1. MoPAs [Cmc21], -0.75% biaxial strain in the (001) plane: r2SCAN longest P bond length in the first coordination shell 2.489 Å, out-of-plane strain normal to (001) 0.519 %
2. SiC [Imm2]: PBEsol theoretical E<sub>g</sub> (direct) 1.494 eV; vs experimental value: SiC (cubic, F-43m): smallest direct gap = 6.0 eV (300 K)
3. tetragonal Hf<sub>3</sub>Fe<sub>2</sub>Ni [P4/mmm, tetragonal]: WC E<sub>f</sub> -0.3 eV per atom
4. rhombohedral Hg<sub>2</sub>Zn<sub>4</sub>S<sub>5</sub>Se [R3m, rhombohedral]: PBEsol theoretical E<sub>g</sub> (direct) 0.501 eV
5. fluorite-type PtAl<sub>2</sub>, +2.4% uniaxial strain along [111], other dimensions held: rVV10+SOC D(E) averaged from about 0.2 eV below to about 0.2 eV above E<sub>F</sub> 0.417 states/eV per atom, mean carrier speed at the Fermi energy 9.115 10⁵ m/s, E<sub>strained</sub> − E<sub>unstrained</sub> 5.551 meV atom⁻¹, stress along the uniaxial loading direction (positive for tension) 4.075 GPa
6. rhombohedral InAl<sub>4</sub>PAs<sub>4</sub> [R3m, rhombohedral], +0.75% uniaxial strain along [0001]: PBEsol E<sub>strained</sub> − E<sub>unstrained</sub> 0.494 meV atom⁻¹, stress along the uniaxial loading direction (positive for tension) 0.907 GPa
7. orthorhombic PtPd<sub>2</sub>Ga [Fmmm, orthorhombic]: vdW-DF-cx average volume per atom 15 Å³/atom
8. Ca2Zn4S2TeSe3 [C2]: r2SCAN mass density 4.062 g/cm³, average nearest-neighbor distance ⟨d<sub>NN</sub>⟩ 2.503 Å, a-axis lattice constant 5.885 Å, b 18.20 Å, unit-cell edge length c 5.883 Å, angle β between the conventional lattice vectors a and c 90.74 °